With GGA-PBEsol, we obtain for tetragonal Mg5Pb3S4Se2Te2 (I4mm, no. 107) (remark: doubtful: the cell and its end members may not have kept one structure) an enthalpy of mixing ΔH_mix from the P4mm end members Pb4S2SeTe and Mg4S2SeTe of 103.2 meV/atom.
Calculations on tetragonal MgPb3S2SeTe (I4mm, no. 107) with PET-OMat-S (machine-learned potential) (remark: doubtful: the cell and its end members may not have kept one structure) yield an enthalpy of mixing ΔH_mix from the P4mm end members Pb4S2SeTe and Mg4S2SeTe of 43.20 meV/atom.